{"formula": "tetragonal V2CN", "sg": "P4/mmm, tetragonal", "case": "under biaxial strain of -1.6% in the (110) plane", "xc": "DFT-LDA", "remark": "without LO-TO splitting", "top optical phonon [cm-1]": 684}
{"formula": "trigonal Li3LaPBi", "sg": "P3m1, trigonal", "xc": "SevenNet-0 (machine-learned potential)", "remark": "without LO-TO splitting", "top optical phonon [cm-1]": 352}